Simulation summary

Formula  Symmetry  Case  Method  Remark  Result  experiment
InAlO3  P63/mmc, No. 194  neutral vacancy on the O sublattice (3-fold site), pure-element reservoirs, 30-atom supercell  GGA-PBEsol  -  formation energy 6.23 eV  -
LiSr4Mg  I422, No. 97  -  GGA-PBE  -  density of states within about 0.4 eV of the Fermi level 1.005 states/eV per atom  -
NbWS2Se2  Cm, No. 8  freestanding sheet, 1 layer thick  PBE+D3(BJ)  -  cleavage energy 0.63 J/m2  -
HfVN2 (11-20) surface  P-6m2, No. 187  film 8.9 angstroms in thickness  PET-OMAD-S (machine-learned potential)  -  surface energy 2.37 J/m2  -
Ru2Ir  Immm  -  r²SCAN  -  density of states within about 0.2 eV of the Fermi level 0.934 states/eV per atom; mean Fermi velocity 6.060 10⁵ m/s  -
HfCoNiSi2  C2/m  -  r2SCAN+SOC  -  density of states within about 0.4 eV of the Fermi level 0.590 states/eV per atom  -
Ta2O5  Pbam, No. 55  -  GGA-PBEsol  -  lattice constant a 5.701 Å; lattice constant b 11.96 Å; lattice constant c 3.572 Å  -
GaBPAs  R3m, No. 160  Ge incorporated on the As sublattice, 1 in every 7 substituted  r²SCAN  -  density of states within about 0.4 eV of the Fermi level 0.108 states/eV per atom  -
W4S3O5  -  neutral O vacancy (site 4 of 4) in a sheet, 36-atom cell, from the pure elements  GGA-PBEsol  -  formation energy 4.48 eV  -
SnPb3S4  Pm-3m  -  GGA-PBEsol  -  highest zone-centre vibration of the computed cell 132.0 cm⁻¹  -
Mg2GeZnO4  P2/m, No. 10  -  GGA-PBE  doubtful: the cell and its end members may not have kept one structure  energy of mixing from Mg3ZnO4 and Ge3ZnO4 in the Cmmm structure 59.12 meV/atom  -
HfZr5N6O3  Cm  -  MACE-MPA-0+D3(BJ) (machine-learned potential)  -  transverse speed of sound in a polycrystal 3.271 km/s; elastic Debye temperature 475.4 K  -
Ga6P3As2Sb  P3m1  neutral Ga vacancy (next to 1 As and 3 P), 36-atom cell  r²SCAN  doubtful: the moment doesn't fit the electron count, so bands are partly filled on this k-mesh  net spin moment of the cell 0.556 μB; largest spin moment on one atom 0.084 μB  -
HfSiC2  R3m, No. 160  -  GGA-PBE  -  elastic constant C11 282.8 GPa; elastic constant C12 90.19 GPa; elastic constant C13 94.36 GPa; elastic constant C33 360.6 GPa; elastic constant C44 -3.73 GPa  -
Sn4S5Se3  Pm, No. 6  -  MACE-MPA-0+D3(BJ) (machine-learned potential)  without LO-TO splitting  highest zone-center phonon 306 cm-1  -
NaYSe2  R-3m  -  r²SCAN  -  highest zone-centre vibration of the computed cell 221.8 cm⁻¹  -
α-CaGe2  -  -  GGA-PBEsol  -  density of states within about 0.4 eV of the Fermi level 0.124 states/eV per atom  -
HfMoAs4  Cm, No. 8  -  GGA-PBEsol  -  bulk modulus 132 GPa  -
chalcopyrite AgInSe2  I-42d, No. 122  -  LDA  -  bulk modulus 60 GPa  bulk modulus = 42 GPa (chalcopyrite)
CrSiTe3  R-3, No. 148  freestanding sheet, 1 layer thick  r²SCAN  -  electron affinity 4.29 eV  -
MgSc2GeO6  P21/c  (010) surface, 8.0 Å film  GGA-PBEsol  -  surface energy 1.52 J/m2  -
2H-PbI2  -  freestanding sheet, 1 layer thick  PBE+D3(BJ)  -  cleavage energy 0.20 J/m2  -
FeCoO2  P4/mmm  (110) surface, 8.5 Å film  revPBE  not the ground state  magnetic moment 1.75 μB/atom  -
CrMnTe2  P4/mmm  (110) surface, 11.5 Å film  GGA-PBE  -  density of states within about 0.2 eV of the Fermi level 0.518 states/eV per atom; spin polarisation near the Fermi level 31.13 %; largest spin moment on one atom 4.109 μB  -